{"formula": "monoclinic InGaAl2N4", "sg": "C2/m", "case": "under 4 GPa pressure", "xc": "PBE0", "computed band gap [eV]": 4.36}
{"formula": "SrGeS2", "sg": "R-3m", "xc": "GW (G0W0 from PBE)", "computed band gap [eV]": 2.31}
{"formula": "TaCu3", "sg": "Pm-3m", "case": "on the lattice of VCu3", "xc": "HSE12", "computed band gap [eV]": 0.00}
{"formula": "orthorhombic InAlB2P4", "sg": "Pmm2", "xc": "DFT (r2SCAN)", "computed band gap [eV]": 0.68}